Task: estimate the rev-vdW-DF2//r²SCAN+rVV10 result for the reaction O-H* + HfCp(OMe)3 → O-Hf(C5H5)(OMe)2* + MeOH (HfCp(OMe)3 = (cyclopentadienyl)trimethoxohafnium) on Cu2O(100) with a bridging OH density of 5.6 nm⁻², as a model of the native oxide on Cu (1.43 nm² cell) (remark: not checked against measurements).
Answer: reaction energy (from the separated reactants to the adsorbed products) -1.26 eV, reaction energy (from the separated reactants to the separated products) -0.77 eV and desorption energy of the gaseous product 0.49 eV

Q: What does PBEsol ΔSCF on r²SCAN+rVV10 geometries give for a surface Rh atom (bonded to 9 Rh, and to W of the adsorbate; 0.1 Å above the adsorbate-free surface's top heavy atom) beside intact adsorbed WF6 on bare Rh(111) (coverage 1.01 per nm²) (remark: its lab check passed, but had no case like this)?
A: The core-level Rh 3d5/2 binding energy (from the Fermi level, calibrated to one measured line) is 307.19 eV and the core-level Rh 3d5/2 binding-energy shift (relative to the substrate's own line) is -0.03 eV.

Q: What does r²SCAN+rVV10 give for the reaction O-Hf(MeCp)2(OMe)* + NH3 → O-Hf(MeCp)2(NH2)* + MeOH (co-reactant's ligand exchange; following O-H* + Hf(MeCp)2Me(OMe) → O-Hf(MeCp)2(OMe)* + CH4; the grafted Hf is bonded to one O of the surface) on α-cristobalite SiO2(101) with single silanols (one OH per surface Si) at 4.9 per nm² (1.63 nm² cell)?
A: The zero-point correction to the activation barrier (from the adsorbed state) is -0.01 eV, the zero-point correction to the transition-state energy (relative to the separated reactants) is 0.10 eV, the zero-point correction to the adsorption energy before reaction is 0.11 eV and the zero-point correction to the reaction energy (from the separated reactants to the separated products) is -0.01 eV.

Task: estimate the transition-state theory on optB88-vdW//r²SCAN+rVV10 result for the reaction [C4H7O]* + Ru(chd)(CO)3 → [C4H7O]Ru(chd)(CO)2* + CO (Ru(chd)(CO)3 = tricarbonyl(1,3-cyclohexadiene)ruthenium) at a full inhibitor layer of butanal (bound by butanal → C4H7O* + ½ H2; 3.8 per nm²) on bare Ru(0001) (1.57 nm² cell, gas at 10 Pa) (remark: not checked against measurements; an unconfirmed saddle; with estimated vibrations).
Answer: log10 of the net rate per site in s⁻¹, ignoring competing reactions (150 °C) -23.5, log10 of the net rate per site in s⁻¹, ignoring competing reactions (250 °C) -19.8 and log10 of the net rate per site in s⁻¹, ignoring competing reactions (350 °C) -17.2

Q: What does harmonic transition-state theory on rev-vdW-DF2 give for ligand dissociation AlH(N(CH3)2)* → AlH* + N(CH3)2* on the Al/Ni-terminated (110) facet of NiAl (remark: this method missed its lab check on barriers)?
A: The log10 of the forward rate constant in s⁻¹ (200 °C) is 2.1, the log10 of the forward rate constant in s⁻¹ (300 °C) is 3.9, the log10 of the forward rate constant in s⁻¹ (400 °C) is 5.2 and the log10 of the backward rate constant in s⁻¹ (300 °C, per site at unit coverages) is 10.3.

Q: What does r²SCAN+rVV10//rev-vdW-DF2 give for the reaction Al(iPr-amd)Cl* → Al(iPr-amd)* + Cl* on Al/Co-terminated CoAl(110) (iPr-amd: N,N'-diisopropylacetamidinate) (remark: the same calculation in rev-vdW-DF2 missed its lab check; the program warned about an electronic state; the slab's lower magnetic state isn't used)?
A: The activation barrier from the adsorbed reactant is 0.13 eV.

Q: What does r²SCAN-D4//PBE0-D3(BJ) give for the gas-phase reaction InH2(NEt2) → InH2(NHEt) + C2H4 (remark: not checked against measurements)?
A: The activation enthalpy at 298 K (one step) is 253.0 kJ/mol.

Task: estimate the a collision-limit estimate on ωB97M(2)//PBE0-D3(BJ) result for the gas-phase reaction SbMe2(NEtMe) → SbMe2 + NEtMe (remark: not checked against measurements).
Answer: log10 of an upper bound on the high-pressure rate constant in s⁻¹ (200 °C) -5.5, log10 of an upper bound on the high-pressure rate constant in s⁻¹ (300 °C) -1.1 and log10 of an upper bound on the high-pressure rate constant in s⁻¹ (400 °C) 1.9

Q: What does r²SCAN+rVV10 give for a Pbcn Hf0.5Zr0.5O2 (010) slab in vacuum (5 cation layers) (indexed on a 4.9 × 5.7 × 5.2 Å cell, Hf and Zr in alternate planes, bare) (remark: this method missed its lab check)?
A: The change from the bulk in the spacing between cation layers 1 and 2 (counted from the face with the higher vacuum level) is -1.8 %, the change from the bulk in the spacing between cation layers 2 and 3 (counted from the face with the higher vacuum level) is -0.5 %, the change from the bulk in the spacing between cation layers 3 and 4 (counted from the face with the higher vacuum level) is -0.5 % and the change from the bulk in the spacing between cation layers 4 and 5 (counted from the face with the higher vacuum level) is -2.6 %.

Task: estimate the PBEsol on rescaled r²SCAN geometries result for (110) cleavage of AuAl2 (Fm-3m) (fluorite-type structure, cut between atomic planes 2.12 Å apart, with Au and Al outermost on both sides) (remark: not checked against measurements).
Answer: relaxed work of separation (both faces together, in the 1×1 cell) 2.66 J/m², rigid work of separation (both faces together, unrelaxed) 2.67 J/m² and peak traction (in rigid separation, estimated at r2SCAN's peak opening) 18.4 GPa

Task: estimate the LAK on r²SCAN geometries result for an O atom (bonded to 1 In, 1 Ga and 1 Zn; 2.85 Å from the defect) at an O vacancy holding two H (charge +2; as one H on metal and a hydroxyl; the missing O was bonded to 2 In, 1 Ga and 1 Zn; nearest metals Ga at 1.9 Å, Zn at 2.4 Å, In at 2.7 Å, In at 3.0 Å and In at 3.7 Å) in amorphous In-Ga-Zn-O (In:Ga:Zn = 3:2:1) (remark: such values missed their lab check; a learned potential made the glass).
Answer: quadrupole coupling C_Q of ¹⁷O 4.85 MHz

Q: What does r2SCAN meta-GGA give for W (Im-3m) (under a constant hydrostatic pressure of 8 GPa, in tension along [111], other stresses relaxed, stress and strain counted from the hydrostatic state)?
A: The transverse strain (along [1-10], at 1% tensile strain) is -0.3 %, the transverse strain (along [1-10], at 2.5% tensile strain) is -0.7 %, the transverse strain (along [1-10], at 5% tensile strain) is -1.5 %, the transverse strain (along [1-10], at 7.5% tensile strain) is -2.2 %, the transverse strain (along [1-10], at 10% tensile strain) is -2.8 % and the transverse strain (along [1-10], at 12.5% tensile strain) is -3.4 %.

Task: estimate the transition-state theory on rev-vdW-DF2//r²SCAN+rVV10 result for the reaction O-H* + AsH3 → O-AsH2* + H2 on amorphous HfO2 with 6.7×10¹⁴ OH/cm² (1.19 nm² cell, gas at 10 Pa) (remark: this method missed its lab check on sticking probabilities; a lower path may exist; one patch of a glass that a learned potential made; with estimated vibrations).
Answer: Arrhenius activation energy of the reaction from the adsorbed state (250 °C) 2.15 eV, log10 of the rate constant of the reaction from the adsorbed state in s⁻¹ (250 °C) -9.0, log10 of the reverse rate constant in s⁻¹ (250 °C) 0.2 and log10 of the reaction probability per collision (250 °C) -20.7

Task: estimate the DLPNO-CCSD(T)/CBS//B3LYP-D4 plus ωB97M-V/SMD solvation result for the aqueous cleavage of the Si-O bond of Si(OH)3-OSiH3 (a cluster model of SiO2) by NH2O⁻ (3 further explicit waters, etchant at 1 mol/L, associative path) (remark: this method missed its lab check).
Answer: Gibbs energy barrier at 25 °C (largest rise from the reactants or any minimum reached first) 59.8 kJ/mol and log10 of the Eyring rate per bond in s⁻¹ (25 °C, 1 mol/L of etchant) 2.3

Task: estimate the rev-vdW-DF2//r²SCAN+rVV10 result for the reaction [C6H6N]* + Ru(tmm)(CO)3 → [C6H6N]Ru(tmm)(CO)2* + CO (Ru(tmm)(CO)3 = tricarbonyl(trimethylenemethane)ruthenium) at a full inhibitor layer of aniline (bound by aniline → C6H6N* + ½ H2; 4.5 per nm²) on bare TiN(100) (1.78 nm² cell) (remark: not checked against measurements; from a constrained structure, not a true saddle).
Answer: transition-state energy (relative to the separated reactants) 5.57 eV

Task: estimate the HSE06 hybrid DFT result for nitrogen substituting for oxygen in amorphous gallium zinc oxide with Ga:Zn = 5:1 (at an O site originally bonded to Ga at 1.84 Å, Ga at 1.92 Å, Ga at 1.96 Å) (remark: a learned potential made the glass; not checked against measurements, and a related check on crystals missed; one site in one model).
Answer: reaction energy of filling the O vacancy (negative if favourable) (from ½N2, charge 0 when empty and -1 when filled, Fermi level at the conduction band minimum) -1.01 eV and reaction energy of filling the O vacancy (negative if favourable) (from ½N2, charge +2 when empty and -1 when filled, Fermi level at the conduction band minimum) -1.30 eV

Q: What does rev-vdW-DF2 give for the elementary step NH3* + O* → NH2* + OH* on Co/Si-terminated CoSi(100)?
A: The N-H distance in the transition state (breaking bond) is 3.02 Å, the H-O distance in the transition state (forming bond) is 0.98 Å, the magnitude of the transition state's imaginary frequency (rigid slab) is 124 cm-1, the net Bader charge on the adsorbate in the transition state is -1.11 e and the zero-point correction to the forward barrier is -0.08 eV.

Task: estimate the PBE0-D3(BJ) result for gaseous WCl3.
Answer: energy of the broken-symmetry doublet relative to the quartet 56.1 kJ/mol

Task: estimate the detailed balance with unit sticking on r²SCAN+rVV10//rev-vdW-DF2 result for Al(CH3CH(CH2)CH3)2Br(ads) on Al3Ti(110) (Al termination) (remark: the same calculation in rev-vdW-DF2 missed its lab check on binding energies; some starts fell apart, so it may be short-lived).
Answer: log10 of the desorption rate constant in s⁻¹ (200 °C) 3.3, log10 of the desorption rate constant in s⁻¹ (300 °C) 6.0 and log10 of the desorption rate constant in s⁻¹ (400 °C) 7.9

Task: estimate the LAK on r²SCAN geometries result for an O atom (bonded to 1 In and 2 Zn; 3.16 Å from the defect) at an O vacancy holding one H (charge -1; as H on metal; the missing O was bonded to 1 In, 1 Ga and 1 Zn; nearest metals Ga at 1.6 Å, In at 2.2 Å, Zn at 2.9 Å, In at 3.3 Å and In at 3.5 Å) in amorphous In-Ga-Zn-O (In:Ga:Zn = 5:1:6) (remark: such values missed their lab check; a learned potential made the glass; it may ionize in a larger cell; metals trap two of the electrons, and in HSE06 such forms are almost never as stable as charge +1).
Answer: quadrupole coupling C_Q of ¹⁷O 4.36 MHz

Task: estimate the ωB97M-V//ωB97X-D3(BJ) result for gaseous MoSCl⁺ (cation of: chlorosulfidomolybdenum).
Answer: ground-state spin multiplicity 3

Task: estimate the optB88-vdW//rev-vdW-DF2 result for a layer of adsorbed CH3 on silicon-terminated NbSi2 (10-12) (1.53 nm² cell) (remark: not checked against measurements; the surface itself rearranges; may be far too high, as forms that rebuild the surface were set aside).
Answer: mean adsorption energy per adsorbate (negative if bound) (9.8 per nm²) -2.02 eV

Task: estimate the PBEsol + Boltzmann transport with a constant relaxation time result for CrB-type YGe (r2SCAN structure, axes c < a < b) (remark: the same calculation in r2SCAN missed its lab check on Hall coefficients for a constant mean free path; a component's sign depends on the scattering that is assumed; so anisotropic that a polycrystal's value can lie far from the mean).
Answer: ordinary weak-field Hall coefficient at 295 K (negative if electron-like) (field along a) -0.370 ×10⁻¹⁰ m³/C, ordinary weak-field Hall coefficient at 295 K (negative if electron-like) (field along b) 5.41 ×10⁻¹⁰ m³/C, ordinary weak-field Hall coefficient at 295 K (negative if electron-like) (field along c) 8.17 ×10⁻¹⁰ m³/C and ordinary weak-field Hall coefficient at 295 K (negative if electron-like) (averaged over directions) 4.40 ×10⁻¹⁰ m³/C

Q: What does r²SCAN+rVV10 give for polar orthorhombic (Pca21) HfO2 with Ce on 9.38% of the cation sites (stress-free, one quasi-random Hf29Ce3O64 cell, uniform polarization reversal with the polar and spacer layers swapping roles)?
A: The mean travel of the anions relative to the cations is 0.546 Å and the effective charge of an anion over its travel is -1.94 e.

Task: estimate the harmonic transition-state theory on rev-vdW-DF2 result for SiICH3* dissociation into CH3* and SiI* on Mo(110) (remark: this method missed its lab check on barriers; only an estimate, as no saddle converged; a reactant or product has no intact minimum).
Answer: log10 of the backward rate constant in s⁻¹ (300 °C, per site at unit coverages) 2.9

Q: What does DFT-LDA give for perovskite-structured SrZrO3 ((110) film at 0% biaxial strain, space group P-1, pseudocubic axes a ≤ b) (remark: the same calculation in PBEsol on the r2SCAN+rVV10 structure missed its lab check)?
A: The optical permittivity along a is 4.64, the optical permittivity along b is 4.67 and the optical permittivity along c is 4.67.

Task: estimate the r2SCAN meta-GGA result for P on the Si site at the (112)[1-10] symmetric tilt grain boundary in C11b WSi2 (substituting on the most open Si site, one solute atom per 0.82 nm²) (remark: not checked against measurements).
Answer: segregation energy from a substitutional site in bulk WSi2 (negative if bound) -0.14 eV

Q: What does LAK ΔSCF on r²SCAN geometries give for an O atom (bonded to 3 Al at 1.74 to 1.85 Å; 3.5 Å into the amorphous Al2O3 from the electrode's outer plane) in a stack of amorphous Al2O3 between Ru(0001) electrodes (remark: atoms' shifts narrowly missed their lab check; one small model of the interface; the stack has a lower, rebuilt form; the shift's zero is unsure by a few tenths of an eV)?
A: The core-level O 1s binding-energy shift (relative to the mean line 3 to 5.5 Å from the metal in the amorphous Al2O3) is -0.03 eV.

Task: estimate the harmonic transition-state theory on RPBE//rev-vdW-DF2 result for the surface reaction AlHI2_ads → AlHI_ads + I_ads on RhAl(110), Al/Rh termination.
Answer: log10 of the reaction probability per collision from the gas (300 °C) 0.0

Task: estimate the r²SCAN on r²SCAN+rVV10 geometries result for a surface Ti atom (bonded to 8 Si, and to N of the adsorbate; level with the adsorbate-free surface's top heavy atom; one of 2 alike) beside intact adsorbed benzotriazole on clean C54 TiSi2(001) surface (coverage 0.64 per nm²) (remark: the thin slab distorts; the surface is metastable, as it has a lower form).
Answer: Bader charge of Ti (ground state) 1.31 e, Bader charge of Ti (with the core hole, counting its charge) 0.91 e and range of the initial-state Ti 2p3/2 shifts over the like atoms (highest less lowest) 0.06 eV

Task: estimate the r²SCAN on r²SCAN+rVV10 geometries result for a Sn atom (bonded to 4 N, and to O of the surface) of intact adsorbed Sn(NMe2)4 on a-InGaZnO4 with OH coverage of 6.9 nm⁻² (coverage 0.86 per nm²) (remark: one small patch, and a learned potential made the glass; the surface is metastable, as it has a lower form; at best metastable, as a reacted form is lower).
Answer: Bader charge of Sn (ground state) 2.17 e, Bader charge of Sn (with the core hole, counting its charge) 2.36 e and adsorbate's gain of Bader electrons with the core hole (which overstates the charge transfer) 0.21

Q: What does RPBE give for C at a Σ = 13 (510)[001] symmetric tilt GB in face-centred cubic Cu (one solute atom per 0.98 nm²) (remark: the same calculation in r2SCAN missed its lab check)?
A: The segregation energy from an interstitial site in bulk Cu (negative if bound) (most stable site) is -0.75 eV.